Simulation summary

Within HISS, S on As's site with added H near the interface of Al2O3 on As-terminated In0.5Ga0.5As(001) (4.0 Å into the In0.5Ga0.5As from its upper (001) interface with Al2O3, arsenic-terminated (interface 1)) (remark: one site in one model; not checked against measurements) is found to have a detachment energy of hydrogen as a free atom, with the charge state staying at +1 of 1.13 eV, a detachment energy of hydrogen as a free atom, with the charge state staying at 0 of 2.55 eV, a binding energy relative to an isolated H atom with the Fermi level at midgap of In0.5Ga0.5As (positive = bound) of 1.87 eV and a H binding energy relative to the gas-phase atom (positive when bound, electron chemical potential at the In0.5Ga0.5As CBM) of 2.29 eV.

Within rev-vdW-DF2, cyclo[CH(SiH)CHCHCHCH] adsorbed on Si-terminated HfSi(210) (axes b < c < a) is found to have a length of the longest C-C bond within the adsorbed species of 1.49 Å.

the product complex of the gas-phase ligand exchange YCl3 + Al(N(CH3)2)3 → Y(N(CH3)2)Cl2 + Al(N(CH3)2)2Cl (singlet) was studied in ωB97M-V//ωB97X-D3(BJ) (remark: not checked against measurements), where its ΔH_298 with respect to the isolated reactants equals -229.6 kJ mol⁻¹.

Within r²SCAN, the Si-F pair (Si_Y–F_O) in cubic Y2O3 (space group Ia-3) (net charge 0, at the Y lattice position having 6 O atoms 2.25 to 2.33 Å away) is found to have a q_Bader(Y) for one atom 4.3 Å from the defect center of 2.15 e and a q_Bader(Y) for one atom 4.4 Å from the defect center of 2.16 e.

The reaction Si-N + HBr → Si-Br + H-N of one molecule with one Si-N bond in a-Hf2Si2O5N2 (at one 1.78 Å bond picked for a low product and as typical, with the attacked Si bonded to 3 O and 1 N, and the leaving N to 3 Si at angles of 116° and 120° to the bond) was studied in rev-vdW-DF2 on r2SCAN+rVV10 geometries (remark: the same calculation in r2SCAN+rVV10 missed its lab check on reaction energies; a learned potential made the glass; the search is unsure in glasses with a metal; the molecule falls apart with next to no barrier), where its energy change on reaction, starting from the free gas and the gas-free glass (negative when favoured) equals -0.31 eV.

Within r2SCAN with semicore states, an In atom (bonded to 5 O at 2.08 to 2.15 Å) in amorphous In-Zn oxide (In:Zn = 5:1) (defect-free, quenched sample 3) (remark: such values missed their lab check, which had only other elements; a learned potential made the glass; the sign means little, as η is near 1) is found to have a quadrupole coupling constant C_Q of ¹¹⁵In of 133 MHz.

Within ωB97M-V/SMD//B3LYP-D4, Si-N bond breaking by acid hydrolysis (H3O⁺ in water, Si3N4 cluster model Si(NH2)3-NH2) (+1 explicit H2O, [etchant] = 1 M, associative route) (remark: this method missed its lab check; with so few waters the barrier may be far off; ωB97M-V's Si-N barriers are far below those from measured etch rates) is found to have a maximum Gibbs energy rise from the reactants or any minimum to a later transition state at 25 °C of 32.7 kJ mol⁻¹ and a log10 of the reaction rate per bond in 1/s from the Eyring equation at 25 °C with 1 M etchant of 7.1.

A Co atom occupying a Si lattice site (Co_Si) in 3C-SiC (3C polytype, charge 0, spin 1/2, about Cs symmetry, nucleus: C with 3 Si at 1.85 to 1.86 Å and 1 Co at 1.94 Å, 1.94 Å from the atom with the most spin) was studied in PBEsol on HSE06 geometries (remark: another electronic state than HSE06's), where its isotropic ¹³C hyperfine coupling constant equals 13.0 MHz, its ¹³C anisotropic hyperfine parameter b (A∥ = a + 2b) equals 13.0 MHz and its spin density integrated over the atom's Voronoi cell equals 0.129 electrons.